Calculated properties

Formula & Symmetry & Functional & Result & measured \\
\hline
L12 LaTl₃ & - & DFT-r2SCAN & intraband plasma frequency Ω_p 5.7 eV; rms Fermi velocity 0.80 ×10⁶ m/s; electronic density of states N(E_F) for both spin directions 0.55 per eV per atom; electron–phonon coupling constant λ 0.61; λ_tr 0.61; phonon energy at 50% of the integrated transport EPC strength λ_tr 6.7 meV & - \\
TiNiIr & P6₃/mmc & DFT-r2SCAN & plasma energy ħω_p along a 4.0 eV; c-axis plasma frequency 4.6 eV & - \\
YNi₄P₂ & P4₂/mnm & DFT-r2SCAN & plasma energy ħω_p along a 2.4 eV; c-axis plasma frequency 3.0 eV & - \\
Mg₂Ni₃Ga & R3̄m & DFT-r2SCAN & intraband plasma frequency Ω_p 3.8 eV; rms Fermi velocity 0.46 ×10⁶ m/s; electronic density of states N(E_F) for both spin directions 0.36 per eV per atom; electron–phonon coupling constant λ 0.15; λ_tr 0.15; phonon energy at 50% of the integrated transport EPC strength λ_tr 21 meV & - \\
CaCo₂As₂ & I4/mmm & DFT-PBEsol & majority-spin plasma energy 3.1 eV; density of states at the Fermi energy in the majority spin channel 0.33 per eV per atom; majority-spin electron–phonon coupling constant λ 0.42; transport EPC parameter in the majority spin channel 0.45; spin-resolved plasma frequency (minority channel) 2.5 eV; density of states at the Fermi energy in the minority spin channel 0.21 per eV per atom & - \\
CoSbTe & Pmn2₁ & PBEsol + SOC & plasma energy ħω_p along a 2.7 eV; ω_p (E ∥ b) 1.9 eV; c-axis plasma frequency 2.3 eV & - \\
Ta₃C₂ & R3̄m & DFT-r2SCAN & intraband plasma frequency Ω_p 5.3 eV; rms Fermi velocity 0.75 ×10⁶ m/s; electronic density of states N(E_F) for both spin directions 0.25 per eV per atom; electron–phonon coupling constant λ 0.38; λ_tr 0.40; phonon energy at 50% of the integrated transport EPC strength λ_tr 20 meV & - \\
Ag₂Au₃ & I4/mmm & PBEsol + SOC & plasma energy ħω_p along a 8.1 eV; c-axis plasma frequency 7.2 eV & - \\
TiCu₂P & I4₁/amd & DFT-r2SCAN & plasma energy ħω_p along a 3.3 eV; c-axis plasma frequency 2.7 eV & - \\
Sc₂Ga₂Te & R3̄m & PBEsol + SOC & intraband plasma frequency Ω_p 2.7 eV; rms Fermi velocity 0.54 ×10⁶ m/s; ω_log 18 meV; α²F(ω)/ω-weighted RMS phonon energy 21 meV; EPC constant λ × second moment of the phonon energy ⟨ω²⟩ 63 meV²; energy below which phonons contribute 50% of the EPC constant λ 22 meV & - \\
Ti₂CdC MAX phase & - & DFT-r2SCAN & plasma energy ħω_p along a 4.9 eV; c-axis plasma frequency 1.9 eV & - \\
BaIr₂B₂ & I4/mmm & PBEsol + SOC & intraband plasma frequency Ω_p 3.2 eV; rms Fermi velocity 0.54 ×10⁶ m/s; electronic density of states N(E_F) for both spin directions 0.23 per eV per atom; electron–phonon coupling constant λ 0.26; λ_tr 0.26; phonon energy at 50% of the integrated transport EPC strength λ_tr 22 meV & - \\
TaSi₂ & I4/mmm & DFT-r2SCAN & plasma energy ħω_p along a 6.2 eV; c-axis plasma frequency 5.0 eV & TaSi2 (P6222): plasma energy 2.7 eV (optical), plasma energy 2.6 eV (optical) \\
LaRu2GeN & Cmcm & DFT-r2SCAN & intraband plasma frequency Ω_p 3.4 eV; rms Fermi velocity 0.40 ×10⁶ m/s; electronic density of states N(E_F) for both spin directions 0.47 per eV per atom; electron–phonon coupling constant λ 0.39; λ_tr 0.41; phonon energy at 50% of the integrated transport EPC strength λ_tr 18 meV & - \\
α′-Ag3In & Pm-3m & DFT-r2SCAN & intraband plasma frequency Ω_p 8.6 eV; rms Fermi velocity 1.34 ×10⁶ m/s; electronic density of states N(E_F) for both spin directions 0.29 per eV per atom; electron–phonon coupling constant λ 0.36; λ_tr 0.36; phonon energy at 50% of the integrated transport EPC strength λ_tr 8.8 meV & - \\
Mg₃Ru₂ & P4₁32 & DFT-r2SCAN & intraband plasma frequency Ω_p 2.1 eV; rms Fermi velocity 0.27 ×10⁶ m/s; ω_log 20 meV; α²F(ω)/ω-weighted RMS phonon energy 22 meV; EPC constant λ × second moment of the phonon energy ⟨ω²⟩ 130 meV²; energy below which phonons contribute 50% of the EPC constant λ 21 meV & - \\
Tm₂Ni₂Sn & P4/mbm & DFT-r2SCAN & plasma energy ħω_p along a 3.4 eV; c-axis plasma frequency 5.7 eV & - \\
Ca₂Pt₄P₃ & I4̄m2 & PBEsol + SOC & intraband plasma frequency Ω_p 2.7 eV; rms Fermi velocity 0.27 ×10⁶ m/s; ω_log 3.1 meV; α²F(ω)/ω-weighted RMS phonon energy 7.8 meV; EPC constant λ × second moment of the phonon energy ⟨ω²⟩ 260 meV²; energy below which phonons contribute 50% of the EPC constant λ 2.6 meV & - \\
Sc₃PtGa₅ & P6̄2m & PBEsol + SOC & intraband plasma frequency Ω_p 2.6 eV; rms Fermi velocity 0.42 ×10⁶ m/s; electronic density of states N(E_F) for both spin directions 0.25 per eV per atom; electron–phonon coupling constant λ 0.16; λ_tr 0.17; phonon energy at 50% of the integrated transport EPC strength λ_tr 22 meV & - \\
LaCu₄P₃ & P4/nmm & DFT-r2SCAN & intraband plasma frequency Ω_p 3.0 eV; rms Fermi velocity 0.59 ×10⁶ m/s; ω_log 17 meV; α²F(ω)/ω-weighted RMS phonon energy 23 meV; EPC constant λ × second moment of the phonon energy ⟨ω²⟩ 120 meV²; energy below which phonons contribute 50% of the EPC constant λ 15 meV & - \\
Ta₂Si & I4/mcm & DFT-r2SCAN & intraband plasma frequency Ω_p 3.6 eV; rms Fermi velocity 0.41 ×10⁶ m/s; electronic density of states N(E_F) for both spin directions 0.47 per eV per atom; electron–phonon coupling constant λ 0.40; λ_tr 0.42; phonon energy at 50% of the integrated transport EPC strength λ_tr 15 meV & - \\
Zr₂NiP₂ & P6₃/mmc & DFT-r2SCAN & intraband plasma frequency Ω_p 2.4 eV; rms Fermi velocity 0.48 ×10⁶ m/s; ω_log 21 meV; α²F(ω)/ω-weighted RMS phonon energy 25 meV; EPC constant λ × second moment of the phonon energy ⟨ω²⟩ 93 meV²; energy below which phonons contribute 50% of the EPC constant λ 20 meV & - \\
TiTe₄ & P4/mcc & PBEsol + SOC & intraband plasma frequency Ω_p 1.9 eV; rms Fermi velocity 0.39 ×10⁶ m/s; ω_log 9.3 meV; α²F(ω)/ω-weighted RMS phonon energy 15 meV; EPC constant λ × second moment of the phonon energy ⟨ω²⟩ 51 meV²; energy below which phonons contribute 50% of the EPC constant λ 11 meV & - \\
Nb₂SnC MAX phase & - & DFT-r2SCAN & intraband plasma frequency Ω_p 5.5 eV; rms Fermi velocity 0.68 ×10⁶ m/s; ω_log 23 meV; α²F(ω)/ω-weighted RMS phonon energy 34 meV; EPC constant λ × second moment of the phonon energy ⟨ω²⟩ 530 meV²; energy below which phonons contribute 50% of the EPC constant λ 21 meV & - \\